Calculated properties

Within r2SCAN meta-GGA, ZnIrMg₂ (space group #63) is found to have a quadrupole coupling size (Zn) of 46.5 MHz and a highest NQR line (Zn) of 13.9 MHz.
AlZr (space group #123) was studied in r2SCAN meta-GGA, where its quadrupole coupling size (Al) equals 9.51 MHz and its highest NQR line (Al) equals 2.85 MHz.
Nb4Ru4Ir (space group I4/mmm) was studied in r2SCAN meta-GGA, where its quadrupole coupling size (Ru) equals 34.5 MHz and its highest NQR line (Ru) equals 9.51 MHz.
Within r²SCAN+rVV10, TlPbCuBr4 (space group P21/m) is found to have a quadrupole coupling size (Cu) of 6.14 MHz and a highest NQR line (Cu) of 3.29 MHz.